DFT results

Formula, Space group, System, Method, Result
CrInZn2S5, P63/mmc, -, r2SCAN+rVV10, mass density 4.21 g/cm^3; energy above the convex hull of competing phases 140 meV/atom; cohesive energy 3.62 eV per atom; density of states at the Fermi energy 0.28 per eV per atom
Co3Si5, R-3m, compare: mixture, BEEF-vdW, DFT formation energy E_form (BEEF-vdW) -0.405 eV per atom; Bayesian error estimate for the energy of formation (BEEF-vdW) 0.177 eV per atom; ensemble spread of the energy of decomposition into competing phases 14 meV/atom; fraction of the ensemble in which it is lower in energy than the mixture of competing phases 6 %